Calculated properties

Crystal & Space group & System & Functional & Remark & Result \\
\hline
CuSn2ZnO4 & P4mm, tetragonal & - & PBE+D3(BJ) & doubtful & electronic DOS in a window of about ±0.2 eV centered on the Fermi energy 0.331 states/eV per atom \\
L21 ZnCo2Ge & - & - & DFT-PBEsol & doubtful & electronic DOS in a window of about ±0.2 eV centered on the Fermi energy 0.648 states/eV per atom; degree of spin polarisation around EF 21.08 % \\
Sr2RuSnO6 & I4/m, tetragonal & +1.6% uniaxial strain along [001] & DFT-PBEsol & - & electronic DOS in a window of about ±0.2 eV centered on the Fermi energy 0.483 states/eV per atom; degree of spin polarisation around EF -98.91 %; maximum site-projected spin moment 1.361 μB \\
CuInAl & F-43m, cubic & - & SCAN & - & electronic DOS in a window of about ±0.2 eV centered on the Fermi energy 0.272 states/eV per atom; average vF 12.60 10⁵ m/s \\
Ti3VWC5 & R3m & +3% shear strain between [0001] and [1-100] & DFT-PBE & - & electronic DOS in a window of about ±0.2 eV centered on the Fermi energy 0.401 states/eV per atom; E(ε) − E(0) 5.888 meV atom⁻¹; σ_shear 6.266 GPa \\
ScTe & P6_3/mmc, hexagonal & - & DFT-PBEsol & doubtful: the average over energy may be far from the value at the Fermi level itself, and can even change the other way & electronic DOS in a window of about ±0.2 eV centered on the Fermi energy 0.564 states/eV per atom \\
HfTi3CN3 & Amm2, orthorhombic & - & DFT-PBE & - & electronic DOS in a window of about ±0.2 eV centered on the Fermi energy 0.341 states/eV per atom \\
WHfSe4 & P3m1, trigonal & - & DFT-PBE & - & electronic DOS in a window of about ±0.2 eV centered on the Fermi energy 0.298 states/eV per atom \\
PbGeMo2Te6 & R3, rhombohedral & - & r2SCAN+rVV10 & - & electronic DOS in a window of about ±0.2 eV centered on the Fermi energy 0.419 states/eV per atom; degree of spin polarisation around EF 72.01 %; maximum site-projected spin moment 2.288 μB \\
ZrMo3N4 & P-3m1, trigonal & at 3 GPa & DFT (LDA) & - & electronic DOS in a window of about ±0.2 eV centered on the Fermi energy 0.383 states/eV per atom \\
Cu2AuCl3 & P-3m1, trigonal & - & DFT-PBE & doubtful & electronic DOS in a window of about ±0.2 eV centered on the Fermi energy 0.335 states/eV per atom \\
Co3PdGeSi3 & Pm, monoclinic & on the lattice of Pt3PdGeSi3 & revPBE & - & electronic DOS in a window of about ±0.2 eV centered on the Fermi energy 0.539 states/eV per atom \\
Ru2GeSi & Pmn2_1, orthorhombic & +1% biaxial strain in the (001) plane, other dimensions held & DFT-PBEsol & - & electronic DOS in a window of about ±0.2 eV centered on the Fermi energy 0.717 states/eV per atom; E(ε) − E(0) 4.007 meV atom⁻¹; avg. in-plane stress (+ = tension) 4.724 GPa \\
TiN & Fm-3m, cubic & on the lattice of HfN & DFT (LDA) & - & electronic DOS in a window of about ±0.2 eV centered on the Fermi energy 0.541 states/eV per atom; average vF 5.815 10⁵ m/s \\
Fe3Ni & Pm-3m, cubic & - & PW91 & doubtful & electronic DOS in a window of about ±0.2 eV centered on the Fermi energy 1.976 states/eV per atom; average vF 2.506 10⁵ m/s \\
Mn2AgZn & P4/mmm, tetragonal & - & RPBE & not the ground state & electronic DOS in a window of about ±0.2 eV centered on the Fermi energy 0.870 states/eV per atom; average vF 3.484 10⁵ m/s; degree of spin polarisation around EF -65.55 %; maximum site-projected spin moment 3.479 μB \\